First-principles data

Crystal  Symmetry  System  Functional  Remark  Highest Γ-point phonon frequency [cm^-1]
PbCdSSe  P3m1  -  DFT (r2SCAN)  without LO-TO splitting  290
orthorhombic CaBa2Na3P2As  Amm2  -  DFT (r2SCAN)  without LO-TO splitting  228
monoclinic silver aluminum fluoride Ag5AlF8  C2/m  -  DFT-PBEsol  without LO-TO splitting  568
monoclinic lead zirconium titanium oxide Pb2ZrTiO6  Cm  -1.5% biaxial strain in the (010) plane  HISS  without LO-TO splitting  784
tetragonal silver iron iodide AgFeI4  I-4  -  AM05  not the ground state; without LO-TO splitting  239
tetragonal silver mercury gallium sulfide AgHg2GaS4  I-42m  -  DFT (LDA)  without LO-TO splitting  340
trigonal indium gallium aluminum phosphide InGa3Al2P6  P3m1  -  DFT-PBEsol  without LO-TO splitting  452
tetragonal lutetium ruthenium silver carbide Lu2RuAgC  P4/mmm  -  SevenNet-0 (machine-learned potential)  without LO-TO splitting  659
tetragonal ZnAgCuGeS4  I-4  +3.38% shear strain between [110] and [001]  hybrid DFT (HSE06)  without LO-TO splitting  381
tetragonal strontium nickel ruthenium germanide SrNiRuGe2  I-4m2  -  HISS  without LO-TO splitting  294
rhombohedral cadmium indium bismuth telluride CdInBiTe  R3m  -  DFT-PBEsol  without LO-TO splitting  151
In2GaAlAs3P  Cm  -1% biaxial strain in the (001) plane  MACE-MPA-0+D3(BJ) (machine-learned potential)  without LO-TO splitting  350